Calculated properties

Compound & Space group & Case & Theory & Remark & Defect formation energy [eV] \\
\hline
NbMoSSe3 & P3m1 & neutral S vacancy, 24-atom cell, from the pure elements & PET-MAD-S 1.6 (machine-learned potential) & doubtful: it includes the strain energy of another functional's geometry & 3.08 \\
Mo$_3$TaN$_4$ & P-3m1, trigonal & neutral C at an interstitial site (C$_{i}$), 32-atom simulation cell, with respect to the elemental phases & PET-OMat-S (machine-learned potential) & - & 3.72 \\
In3NPAs & Imm2 & neutral In vacancy (next to 2 N and 2 P), 30-atom cell, from the pure elements & MACE-MPA-0 (machine-learned potential) & - & 2.47 \\
NbMoAlC & P-6m2 & neutral Nb vacancy, 32-atom cell, from the pure elements & LAK & doubtful: it includes the strain energy of another functional's geometry & 3.12 \\
ZrTiSi2 & Pmc21 & neutral Ti vacancy, 32-atom cell, from the pure elements & DFT (r2SCAN) & - & 3.48 \\
spinel FeCr2S4 & Fd-3m & neutral Cr vacancy, 28-atom cell, from the pure elements & DFT (r2SCAN) & - & 3.27 \\
CuKO & I4/mmm, tetragonal & neutral Cu self-interstitial (Cu$_{i}$), 36-atom simulation cell, with respect to the elemental phases & DFT (PBEsol) & - & 2.10 \\
NbTaTiC$_3$ & I4mm, tetragonal & neutral C-site vacancy (VC) (next to 1 Nb, 1 Ta and 4 Ti), 30-atom simulation cell, with respect to the elemental phases & DFT (r2SCAN) & - & 0.93 \\
LaMg$_4$Ba & F-43m, cubic & neutral La self-interstitial (La$_{i}$), 24-atom simulation cell, with respect to the elemental phases & PET-MAD-S 1.6 (machine-learned potential) & - & 1.97 \\
ordered Sc$_{0.75}$In$_{0.25}$N & C2/m, monoclinic & neutral Sc-site vacancy (VSc) (site 2 of 4), 32-atom simulation cell, with respect to the elemental phases & r2SCAN+D3(BJ)-ATM & doubtful: it includes the strain energy of another functional's geometry & 10.13 \\
AlIn$_3$P$_3$As & R3m, rhombohedral & neutral P-site vacancy (VP), 32-atom simulation cell, with respect to the elemental phases & WC & doubtful: it includes the strain energy of another functional's geometry & 2.86 \\
lanthanum oxyselenide (La$_2$O$_2$Se) & C2/m, monoclinic & neutral La-site vacancy (VLa), +1% biaxial (10-10) strain, 30-atom supercell, elemental reference states & DFT (PBEsol) & - & 10.40 \\
W$_3$NbS$_8$ & Pmm2, orthorhombic & neutral Li at an interstitial site (Li$_{i}$), 24-atom simulation cell, with respect to the elemental phases & MACE-MPA-0 (machine-learned potential) & doubtful: it includes the strain energy of another functional's geometry & -1.38 \\
NbMoS$_2$Se$_2$ & P-6m2, hexagonal & neutral Se antisite on the S site (SeS), 24-atom simulation cell, with respect to the elemental phases & PET-OMAD-S (machine-learned potential) & doubtful: it includes the strain energy of another functional's geometry & 0.28 \\
AlInCu$_2$O$_4$ & Pnnm, orthorhombic & neutral In antisite on the Al site (InAl), 32-atom simulation cell, with respect to the elemental phases & PET-OMat-S (machine-learned potential) & - & 3.83 \\
W2C & Pbcn & neutral C interstitial, 24-atom cell, W-rich & PET-OMAD-S (machine-learned potential) & - & 1.51 \\
Ti$_2$CGe MAX phase & P6$_3$/mmc, hexagonal & neutral Ti-site vacancy (VTi), 32-atom simulation cell, with respect to the elemental phases & DFT (PBEsol) & doubtful & 4.94 \\
Ge5SiN8 & Pm & neutral Ge vacancy (site 3 of 5), 28-atom cell, from the pure elements & SevenNet-l3i5 (machine-learned potential) & - & 8.98 \\
ordered PtGe$_{0.375}$Si$_{0.625}$ & Pm, monoclinic & neutral Ge antisite on the Si site (GeSi) (site 2 of 4), 32-atom simulation cell, with respect to the elemental phases & DFT (PBE) & - & 0.37 \\
Cd2TeSe & P-4m2 & neutral Se vacancy, 32-atom cell, from the pure elements & PET-OMAD-S+D3(BJ) (machine-learned potential) & - & 2.64 \\
ordered InSe$_{0.5}$S$_{0.5}$ & P-6m2, hexagonal & neutral Se-site vacancy (VSe), 32-atom simulation cell, with respect to the elemental phases & PBE+D3(BJ) & - & 2.14 \\
WSeS & C2/m & neutral Se interstitial, 24-atom cell, from the pure elements & PET-OMat-S+D3(BJ) (machine-learned potential) & - & 2.97 \\
GeSi$_4$C$_4$Sn & P3m1, trigonal & neutral C antisite on the Si site (CSi) (site 2 of 4), 30-atom simulation cell, with respect to the elemental phases & PET-OMat-S (machine-learned potential) & - & 4.25 \\
Ge$_2$SbGaTe$_5$ & P3m1, trigonal & neutral Ge-site vacancy (VGe) (site 1 of 2), 36-atom simulation cell, with respect to the elemental phases & rVV10 & - & 0.72 \\